First-principles data

Crystal; Case; Functional; Remark; Intensity-weighted average harmonic wavenumber [cm-1]; Fundamental frequency in the Morse oscillator model [cm-1]; Harmonic frequency with H replaced by D [cm-1]
Si(100)-(2×1) with coadsorbed NH2 and H (one pair per dimer, all NH2 along one edge of the dimer row); band of the symmetric C-H stretch of CH3 bonded to Si (3 modes per cell) at the reacting site after the step N-H* + SiMe3(NMe2) → N-SiMe3* + HNMe2, in-plane cell area of 1.2 nm²; r2SCAN+rVV10; the product may have lower forms; 3007; 2880; 2161